Computed values

Crystal, Theory, Remark, Barrier for exchange with a surface atom [eV]
a single Mo adatom on one layer of pseudomorphic Pt on W(110), r2SCAN+rVV10, not checked against measurements; a lower route may have been missed; functionals disagree on its spin; the added element's arrangement is assumed, 0.930
isolated Cu atom adsorbed on Mo(110) covered by two pseudomorphic Ag overlayers, DFT (PBEsol), not checked against measurements; the added element's arrangement is assumed, 0.811
a single Al adatom on one layer of pseudomorphic Al on Cu(111), r2SCAN+rVV10, "not checked against measurements; the adatom is metastable, as it's lower once it enters or rearranges the surface; it may sink or react before it hops; the adatom is partly embedded, or the surface buckles under it; the added element's arrangement is assumed", 0.056